HSE06 predicts that Pb substituting for Mg in Mg2GeO4 (Fd-3m) (1 in 16) has a calculated largest eigenvalue gap in the neighborhood of the Fermi level of 3.103 eV and a calculated highest occupied to lowest unoccupied eigenvalue gap of 3.103 eV. As measured, Mg2GeO4 (spinel, Fd-3m) has an optical gap of 5.1 eV (film, spectroscopic ellipsometry).
PBEsol gives a (110) film of Pd2AgGa (about 8 Å thick, with Li for the outermost Ag) a calculated band-gap energy of 0.00 eV.
PET-OMat-S (machine-learned potential) predicts that a (110)-oriented surface of ZrScN2 (P4/mmm, #123) (t_film = 11.3 Å) has a surface energy per unit area of 1.21 J m⁻².
r²SCANh predicts that a tantalum-for-vanadium substitution (Ta_V) in VP2O7 (C2/c, #15) (substituted fraction x = 1/4) (remark: doubtful) has a calculated largest eigenvalue gap in the neighborhood of the Fermi level of 1.731 eV.
LDA predicts that AuCuSnBi (P3m1) (remark: doubtful) has an average electron speed at the Fermi level of 7.992 10⁵ m/s.
HISS predicts that a (101)-oriented surface of MoSi2-type AlAu2 (t_film = 15.6 Å) has a calculated band-gap energy of 0.00 eV. Experimentally, bulk AlAu2 (phase not stated) has a band gap of 0 eV (metallic, no gap).
HSE06 gives a (11-20)-oriented surface of BiCdKCl6 (P312, #149) (t_film = 13.8 Å) a calculated band-gap energy of 4.70 eV.
HSE06 predicts that a strontium-for-rubidium substitution (SrRb) in NiRb2Cl5 (I4mm, #107) (substituted fraction x = 1/8) has a calculated largest eigenvalue gap in the neighborhood of the Fermi level of 1.020 eV, a calculated highest occupied to lowest unoccupied eigenvalue gap of 0.290 eV, a total spin moment per cell of 5 μB and a maximum site-projected spin moment of 1.481 μB.
BEEF-vdW gives Mo substituting for Ta in Ta4AlSi (I422) (1 in 16) (remark: doubtful: it includes the strain energy of another functional's geometry) a substitutional energy of 0.37 eV.
PBEsol predicts that a neutral Cu interstitial in In5Ga3P6Sb2 (Fmm2) (32-atom cell, from the pure elements) (remark: doubtful) has a formation energy E_f of 1.42 eV.
HSE12s predicts that the (100) surface of Pd5Zn2Si (Pbam) (8.1 Å film) has a density of states within about 0.2 eV of the Fermi energy of 0.299 states/eV per atom.
LDA predicts that a neutral Ge vacancy (next to 2 Ge and 2 Si) in SiGe (R3) (32-atom cell, Ge-rich) (remark: doubtful: it includes the strain energy of another functional's geometry) has a formation energy E_f of 1.59 eV.
MACE-MPA-0 (machine-learned potential) predicts that a zinc-for-silver substitution (ZnAg) (site 1 of 2) in SnAg2BaSe3Te (P1, #1) (substituted fraction x = 1/8) has a substitutional energy of -0.33 eV.
r²SCAN gives AgCu2Fr3Sb2 (C2/m, #12) a reciprocal of the direction-averaged inverse hole effective mass of 0.807 m0, a G_VRH of 5.56 GPa, an E_Hill of 15.09 GPa, a ν_VRH of 0.356, a polycrystalline P-wave velocity of 1.985 km s⁻¹ and a transverse acoustic velocity vT in polycrystalline form of 0.938 km s⁻¹.
LDA gives Sn4MnMg (Fmmm, #69) a density of states within about 0.4 eV of the Fermi energy of 0.526 states/eV per atom and a maximum site-projected spin moment of 2.714 μB.
PET-OMat-S (machine-learned potential) predicts that AuNi2Hf2 (P4/mbm, #127) has a stiffness matrix element C44 of 78.68 GPa, a ν_VRH of 0.328, a polycrystalline P-wave velocity of 4.216 km s⁻¹, a transverse acoustic velocity vT in polycrystalline form of 2.135 km s⁻¹ and a Debye temperature from elastic constants of 282.1 K.
HSE03 gives a (100)-oriented surface of stannite SnFeCu2S4 (t_film = 5.4 Å) (remark: not the ground state) a maximum site-projected spin moment of 3.405 μB.
r²SCAN+rVV10 predicts that a neutral Pd vacancy in PdSnSe3 (C2/m) (30-atom cell, from the pure elements) has a formation energy E_f of 2.27 eV.
SevenNet-0 (machine-learned potential) predicts that Sr3Al3SiGeNbO14 (P3, #143) has a volume of 13.4 Å^3/atom.
PBEsol predicts that a neutral missing magnesium atom (VMg) in ZnMgO2 (I-42d, #122) (32-atom supercell at +0.75% (001) epitaxial strain) has a mean radial displacement of the defect's first coordination shell (positive outward) of 0.251 Å and a largest host-atom relaxation distance of 0.259 Å.
r²SCAN-L gives GaAuPt6 (P4/mmm, #123) a density of states within about 0.4 eV of the Fermi energy of 0.865 states/eV per atom.
PET-MAD-S 1.6 (machine-learned potential) gives Zn6Cu5Pd (Cmmm, #65) a bulk modulus B of 118 GPa.
r²SCAN predicts that a neutral calcium-on-platinum antisite (CaPt) in Pd2Pt2Ca2P3 (I-4m2, #119) (supercell size: 36 atoms) has a density of states within about 0.4 eV of the Fermi energy of 0.337 states/eV per atom.
r²SCAN predicts that a neutral cesium-on-potassium antisite (CsK) in HgK2Cs2As2 (R-3m, #166) (supercell size: 28 atoms) has a mean radial displacement of the defect's first coordination shell (positive outward) of 0.049 Å and a largest host-atom relaxation distance of 0.133 Å.